PBEsol run on Na2LiRhH6 (P-3m1, no. 164) finished: calculated largest energy gap near the Fermi level = 2.782 eV, calculated HOMO-LUMO energy gap ΔE_HL = 2.782 eV
HSE06+D3(BJ) run on MoVS3Te (P-6m2, no. 187), neutral v_{S} center (site 3 of 3), 36-atom cell (remark: doubtful: the run may have ended in a false, metastable or unconverged electronic or spin state) finished: N(E) within ~0.4 eV of E_F = 0.139 states/eV per atom, spin polarization near E_F = 5.91 %, total magnetization of the cell = 4.263 μB, largest on-site spin moment = 1.213 μB
optB86b-vdW run on Ru3IrCo3 (P3m1, no. 156), Fe_{Co} center (site 6 of 6), 16.7% Fe (remark: doubtful: the result may owe much to the strain of another method's geometry) finished: total magnetization of the cell = 9.359 μB, largest on-site spin moment = 2.275 μB
PET-OMat-S (machine-learned potential) run on Zr6PtIn (Pm-3, no. 200), neutral V_{In} center, 32-atom cell, from the pure elements finished: E_f = 3.34 eV
LDA run on Sc4SiTe3 (I4/mmm, no. 139), Sb_{Si} center, 1 in 4 finished: N(E) within ~0.4 eV of E_F = 0.519 states/eV per atom
r2SCAN run on Y2GeSb (Cmcm, no. 63), (001)-oriented surface, 6.1 Å film finished: surface energy = 1.13 J/m²
HSE06 run on Hf3Zn2 (P4/mmm, no. 123) finished: calculated E_g = 0.00 eV
r2SCAN+D3(BJ) run on NbMo3S8 (Cm, no. 8), free-standing 2D crystal, 2 layers finished: mean NN distance = 2.405 Å, thickness between the outermost atoms = 9.160 Å, mean interlayer spacing ⟨d⟩ = 6.025 Å
HSE06 run on NiSnTe4 (P2/m, no. 10), neutral V_{Sn} center, 24-atom cell finished: N(E) within ~0.4 eV of E_F = 0.418 states/eV per atom
HSE06 run on Ti5Ta5Si6 (Amm2), neutral Ti-on-Ta antisite (next to 5 Si, 6 Ta and 4 Ti), 32-atom cell finished: N(E) within ~0.4 eV of E_F = 0.530 states/eV per atom
r2SCAN+SOC run on Mg2Y (I41/amd), Ta substituting for Y, 1 in 8 (remark: doubtful: it includes the strain energy of another functional's geometry) finished: ΔE_sub = 1.92 eV
r2SCAN-L run on monoclinic MgWO4, In_{W} center, 1 in 4 (remark: doubtful: it includes the strain energy of another functional's geometry) finished: ΔE_sub = 8.58 eV
PBEsol run on RuCo2PtAl4 (Cmmm, no. 65), neutral Al_{Ru} center, 32-atom cell, from the pure elements finished: E_f = 1.92 eV
evGW@r2SCAN run on BeCu2Cl4 (I-42m, no. 121), neutral Cu_{i} center, 35-atom cell (remark: doubtful) finished: calculated largest energy gap near the Fermi level = 2.147 eV
OFR2 run on FeRuAg2O8 (I-4, no. 82) (remark: doubtful: the cell and its end members may not have kept one structure) finished: energy relative to the composition-weighted average of RuAgO4 and FeAgO4 in their I41/a forms = -20.83 meV atom⁻¹
HISS run on SrRuGe3 (I4mm, no. 107) finished: N(E) within ~0.2 eV of E_F = 0.448 states/eV per atom